formula; space group; system; method; remark; result
β-gallia; C2/m; Sn(Ga)–Be(Ga) center, charge +1, spin 1/2, on the Ga site with 4 O at a mean 1.84 Å and the Ga site with 6 O at a mean 2.00 Å, about Cs symmetry, nucleus: O with 1 Be at 1.95 Å and 2 Ga at 2.10 Å, with the most spin; r2SCAN on HSE06 geometries; -; "quadrupole coupling eQVzz/h of ¹⁷O -12.8 MHz; net spin on the atom (in its Voronoi cell) 0.842 electrons"
SiMe4 adsorbed on fluorinated bixbyite Y2O3(111), with 3.1 bridging F per nm²; -; coverage 0.52 per nm², intact; r2SCAN+rVV10; -; "deformation energy of the surface 0.04 eV; deformation energy of the adsorbate 0.04 eV; interaction energy of the deformed adsorbate and surface -0.77 eV; nonlocal dispersion term of the adsorption energy -0.33 eV"
[Sr(C3H2O4)(OH)(H2O)5]⁻ in aqueous solution; -; "roughly dodecahedral, singlet, ligand bound by 2 carboxyl O; ligand, in any protonation state: malonate"; ωB97M-V/SMD//B3LYP-D4 with no outer waters; -; "HOMO energy -9.603 eV; LUMO energy (may be a diffuse state) 0.482 eV; continuum solvation energy -363.8 kJ/mol; dipole moment (about the center of mass) 22.54 D"
gas-phase reaction MoH2Cp2 + SiF(OH)(OSiH3)2 → MoH(OSiF(OSiH3)2)Cp2 + H2; -; "second reactant: a molecular model of a silanol beside a fluoride; surface modeled: silica"; PBE0-D3(BJ)//ωB97X-D3(BJ); not checked against measurements; reaction enthalpy at 298 K -10.8 kJ/mol
(0001) face of β-Si3N4 bearing 6.0 NH2 and 6.0 NH per 100 Å²; -; "reaction Al-N-H* + SiH2Cl2 → Al-N-SiH2Cl* + HCl (next cycle's ligand exchange; following N-H* + AlMe3 → N-AlMe2* + CH4 and then N-AlMe2* + NH3 → N-AlMe(NH2)* + CH4 and then N-AlMe(NH2)* + NH3 → N-Al(NH2)2* + CH4; the grafted Al is bonded to one N and two NH2 of the surface), 1.50 nm² supercell"; RPBE//r2SCAN+rVV10; r2SCAN+rVV10 missed its lab check on barriers; "activation barrier (from the adsorbed state) 0.43 eV; transition-state energy (relative to the separated reactants) -0.08 eV; reverse barrier (from the adsorbed products) 0.06 eV; overall barrier (largest rise from any state to a later one, desorption included) 0.69 eV"
substrate-free (100) film of beta-Ga2O3 (C2/m) made up of 6 cationic layers; -; indexed on a 12.2 × 3.0 × 5.8 Å cell, 2×1 cell, bare, 2 Zn for Ga and 1 O vacancy per 35 Å² cell, dopants in the middle layers; r2SCAN+rVV10; not checked against measurements; "mean effective coordination number of Zn 3.95; mean bond length of Zn 1.946 Å; mean Bader charge of Zn 1.30 e; shortest distance from Zn to Zn 3.00 Å; shortest distance from Zn to O vacancy 2.05 Å; mean change in the bond vectors far from the dopants 0.01 Å"
(OH + H)/AlN(10-10) at full coverage (one OH atop each surface Al, one H atop each surface N); -; band of the O-H stretch of weakly hydrogen-bonded OH bonded to Al (3 modes per cell) at the reacting site before the step O-H* + Hf(NMe2)4 → O-Hf(NMe2)3* + HNMe2, cell area 0.9 nm²; r2SCAN+rVV10; rough for a hydrogen-bonded group; anharmonic wavenumber (Morse estimate) 3559 cm-1
hydroxylated monoclinic HfO2(-111), with 2.3 terminal OH and 2.3 bridging OH per nm², after adding 6.1 HF per nm²; -; one impact of a neutral 25 eV Ar atom, vertical incidence, aimed 0.1 Å from the highest Hf, line passing 1.56 Å from an H at z = +0.9 Å and 1.62 Å from an H at z = +0.8 Å (z up from the top), slab 0 K; r2SCAN molecular dynamics; "not checked against measurements; the total energy wasn't well conserved; one trajectory, not a mean"; "kinetic energy of the reflected Ar 0.09 eV; share of its energy that the reflected Ar keeps 0.4 %; kinetic energy of the HF ejected from the front 1.94 eV; rotational and vibrational kinetic energy of the HF ejected from the front (as it comes clear) 0.05 eV"
Cd-substituted GaAlAs2 (P-4m2, 6.25% of Ga atoms replaced, dopant density 6.8×10²⁰ cm⁻³); -; atomically ordered alloy, neutral dopants on a regular lattice, r2SCAN cell of the dopant-free crystal, SOC off; LAK on r2SCAN geometries; not checked against measurements; dopant scattering potential for holes (rms matrix element times cell volume, between states 0.55 Å⁻¹ apart and 0.21 eV from the band edge) 17 eV Å³
α-cristobalite SiO2(101) with 4.9 single silanols per nm²; -; band of the antisymmetric Mo-Cl stretch of Cl bonded to Mo (one mode per cell) at the reacting site after the step O-MoCl4* + AlMe3 → O-MoMeCl3* + AlMe2Cl (earlier: MoCl5 binds at O-H and loses Cl as HCl), 1.6 nm² cell; GGA-PBEsol; "such values missed their lab check in r2SCAN+rVV10; the product may have lower forms; less sure, as it couples to atoms that were held"; harmonic wavenumber 383 cm-1
reaction Rh(EtCp)(cod)* → Rh(cyclo[CH2CH2CHCHCH2CHCHCH])(EtCp)* + H* on Rh(111) precovered with 5.7 CO per nm²; -; 1.57 nm² cell, cod: 1,5-cyclooctadiene; harmonic transition-state theory on rev-vdW-DF2; "this method missed its lab check on clean surfaces' barriers; the barrier may be too high, as the path starts above the reactants' lowest state; any barrier to entering the layer is left out; may be too fast, as any rise to the separated fragments isn't counted"; log10 of the reaction probability per collision from the gas (300 °C, if the layer doesn't block it) 0.0
protolytic elimination of HCl from ScCl3 + HBr to form ScBrCl2 in the gas phase; -; -; collision-limit rate theory on CCSD(T)//ωB97X-D3(BJ); "the same calculation in ωB97M-V missed its lab check on rates; no saddle was found, and the real rate may be far lower"; "log10 of an upper bound on the rate constant in cm³ molecule⁻¹ s⁻¹ (100 °C, high-pressure limit) -9.6; log10 of an upper bound on the rate constant in cm³ molecule⁻¹ s⁻¹ (200 °C, high-pressure limit) -9.5; log10 of an upper bound on the rate constant in cm³ molecule⁻¹ s⁻¹ (300 °C, high-pressure limit) -9.5; log10 of an upper bound on the rate constant in cm³ molecule⁻¹ s⁻¹ (400 °C, high-pressure limit) -9.5"